Calculated properties

* InP in F-43m, Mn on In's site at the P core of the 30° Shockley partial, Burgers vector 1/6⟨112⟩, line along ⟨110⟩, glide plane (111), core structure: glide set, with its core atoms paired along the line, one defect per 16.7 Å of line: dielectric-dependent r²SCAN hybrid on r²SCAN geometries (remark: the same calculation in r2SCAN missed its lab check in Si; includes the potential of a charged line, which depends on the cell) binding energy to the dislocation in charge state -1 (positive = attractive) 0.36 eV
* SiC in F-43m, interstitial Na at the Si core of the 30° Shockley partial, Burgers vector 1/6⟨112⟩, line along ⟨110⟩, glide plane (111), core structure: glide set, with its core atoms paired along the line, one defect per 12.3 Å of line: dielectric-dependent r²SCAN hybrid on r²SCAN geometries (remark: the same calculation in r2SCAN missed its lab check in Si) binding energy to the dislocation in charge state +1 (positive = attractive) 3.95 eV
* Si in Fd-3m, interstitial Si at the Frank partial of vacancy type, Burgers vector 1/3⟨111⟩, line along ⟨110⟩, fault plane (111), core structure: 5/7 ring, with every atom fourfold, one defect per 15.4 Å of line: dielectric-dependent r²SCAN hybrid on r²SCAN geometries (remark: the same calculation in r2SCAN missed its lab check; may include the metastable core's own relaxation) Eb to the dislocation (Eb > 0 attractive), EF at midgap, q_core = 0, q_bulk = +2 2.93 eV
* GaAs in F-43m, Bi on As's site at the Ga core of the Frank partial of vacancy type, Burgers vector 1/3⟨111⟩, line along ⟨110⟩, fault plane (111), lowest core structure found, one defect per 16.0 Å of line: HSE06 on r²SCAN geometries (remark: the same calculation in r2SCAN missed its lab check in Si) defect–dislocation binding energy at EF = EV + 0.1 eV, positive for attraction 0.73 eV, defect–dislocation binding energy at EF = EV + 1.22 eV, positive for attraction 0.73 eV
* AlAs in F-43m, C on As's site at the As core of the 30° Shockley partial, Burgers vector 1/6⟨112⟩, line along ⟨110⟩, glide plane (111), core structure: glide set, with its core atoms paired along the line, one defect per 16.1 Å of line: HSE06 on r²SCAN geometries (remark: the same calculation in r2SCAN missed its lab check in Si; includes the potential of a charged line, which depends on the cell) binding energy to the dislocation in charge state -1 (positive = attractive) 0.63 eV
* ZnO in P63mc, Sn on Zn's site at the perfect basal screw dislocation, Burgers vector 1/3⟨11-20⟩, line along ⟨11-20⟩, core structure: shuffle set, in the middle of a six-membered ring, one defect per 12.9 Å of line: dielectric-dependent r²SCAN hybrid on r²SCAN geometries (remark: the same calculation in r2SCAN missed its lab check in Si; the core shifts or is rebuilt, so it depends on the defects' spacing) binding energy to the dislocation in charge state +2 (positive = attractive) 0.48 eV
* Ta in Im-3m, Mo on Ta's site at the ⟨100⟩ edge dislocation, Burgers vector ⟨100⟩, line along ⟨011⟩, glide plane (011), one defect per 9.3 Å of line: RPBE on PBEsol geometries (remark: the same calculation in r2SCAN missed its lab check) binding energy to the dislocation (positive = attractive) 0.21 eV
* AlN in P63mc, Ti on Al's site at the threading edge (a-type) dislocation, Burgers vector 1/3⟨11-20⟩, line along [0001], glide plane (1-100), core structure: 4 ring, one defect per 10.0 Å of line: DFT-r2SCAN (remark: this method missed its lab check in Si; the clean core has a lower form, which was corrected for) Eb to the dislocation (Eb > 0 attractive), EF at midgap, q_core = 0, q_bulk = +1 1.24 eV, binding energy to the dislocation in charge state +1 (positive = attractive) 1.04 eV, binding energy to the dislocation in charge state 0 (positive = attractive) 2.02 eV
* Ge in Fd-3m, Bi on Ge's site at the perfect screw dislocation, Burgers vector 1/2⟨110⟩, line along ⟨110⟩, core structure: glide set, reconstructed with a double period, one defect per 16.1 Å of line: dielectric-dependent r²SCAN hybrid on r²SCAN geometries (remark: the same calculation in r2SCAN missed its lab check in Si; the clean core has a lower form, which was corrected for; an electronic state is unsure) defect–dislocation binding energy (>0 attractive), Fermi level 48% up the band gap, core charge 0, bulk charge +1 0.41 eV
* Mo in Im-3m, Bi on Mo's site at the ⟨100⟩ edge dislocation, Burgers vector ⟨100⟩, line along ⟨011⟩, glide plane (011), one defect per 8.9 Å of line: RPBE on PBEsol geometries (remark: the same calculation in r2SCAN missed its lab check in other metals) binding energy to the dislocation (positive = attractive) 2.35 eV
* Pt in Fm-3m, Bi on Pt's site at the 1/2⟨110⟩ 60° dislocation, Burgers vector 1/2⟨110⟩, line along ⟨110⟩, glide plane (111), one defect per 8.3 Å of line: RPBE on PBEsol geometries (remark: the same calculation in r2SCAN missed its lab check in other metals) binding energy to the dislocation (positive = attractive) 1.02 eV
* BAs in F-43m, In on B's site at the As core of the 30° Shockley partial, Burgers vector 1/6⟨112⟩, line along ⟨110⟩, glide plane (111), core structure: glide set, with its core atoms paired along the line, one defect per 13.5 Å of line: HSE06 on r²SCAN geometries (remark: the same calculation in r2SCAN missed its lab check in Si) binding energy to the dislocation in charge state 0 (positive = attractive) 1.29 eV
* BN in F-43m, B on N's site at the perfect screw dislocation, Burgers vector 1/2⟨110⟩, line along ⟨110⟩, lowest core structure found, one defect per 10.2 Å of line: HSE06 on r²SCAN geometries (remark: the same calculation in r2SCAN missed its lab check in Si) defect–dislocation binding energy at EF = EV + 1.71 eV, positive for attraction 3.94 eV, defect–dislocation binding energy at EF = EV + 4.51 eV, positive for attraction 1.82 eV
* Zr in P63/mmc, interstitial B at the prismatic ⟨a⟩ edge dislocation, Burgers vector 1/3⟨11-20⟩, line along [0001], glide plane (1-100), one defect per 10.2 Å of line: DFT-PBEsol (remark: the same calculation in r2SCAN missed its lab check in other metals) binding energy to the dislocation (positive = attractive) 0.20 eV
* GaSb in F-43m, interstitial Be at the Sb core of the 30° Shockley partial, Burgers vector 1/6⟨112⟩, line along ⟨110⟩, glide plane (111), core structure: glide set, with its core atoms paired along the line, one defect per 17.3 Å of line: DFT-r2SCAN (remark: this method missed its lab check in Si) binding energy to the dislocation in charge state 0 (positive = attractive) 0.84 eV